Simulation summary

S incorporated on the Te sublattice (S_{Te}) (site 2 of 7) in Ge5SeSn3Te7 (space group #1) (1-in-14 replacement) was studied in HSE12, where its calculated widest gap near the Fermi level equals 0.668 eV and its calculated gap between filled and empty levels equals 0.668 eV.
W incorporated on the Mo sublattice (W_{Mo}) in Mo2O8Zr (space group #12) (1-in-8 replacement) was studied in r2SCAN+rVV10 (remark: doubtful: the cells may differ in a second way, such as a distortion that only some of them made, so their differences needn't come from the stated change), where its calculated widest gap near the Fermi level equals 3.530 eV and its calculated gap between filled and empty levels equals 3.530 eV.
Al4BGa3N8 (space group #8) was studied in PBEsol, where its calculated widest gap near the Fermi level equals 2.869 eV and its calculated gap between filled and empty levels equals 2.869 eV.
Within HSE06, Zn substituting for Cd in CdSiP2 (space group I-42d) (25% Zn) is found to have a calculated widest gap near the Fermi level of 2.010 eV and a calculated gap between filled and empty levels of 2.010 eV. When undoped CdSiP2 (chalcopyrite, I-42d) is measured, the band gap is 2.2 eV (298 K).
Within HSE06, Li2AgMnCl6 (space group P1) is found to have a calculated widest gap near the Fermi level of 1.932 eV, a largest spin moment on one atom of 3.863 μB and a calculated gap between filled and empty levels of 0.757 eV.
Within r2SCAN+D3(BJ), Sr2Bi2O5 (space group P21/c) is found to have a calculated widest gap near the Fermi level of 2.521 eV and a calculated gap between filled and empty levels of 2.521 eV.
Within DD-r2SCANH, Ga incorporated on the In sublattice (Ga_{In}) (next to 3 As and 1 P) in Al4As3In2P3 (space group #156) (1-in-8 replacement) is found to have a calculated widest gap near the Fermi level of 1.979 eV and a calculated gap between filled and empty levels of 1.979 eV.
Within HSE06, P incorporated on the Te sublattice (P_{Te}) (next to 6 Pb) in CdPb2SeTe2 (space group #156) (1-in-8 replacement) is found to have a calculated widest gap near the Fermi level of 0.511 eV and a calculated gap between filled and empty levels of 0.000 eV.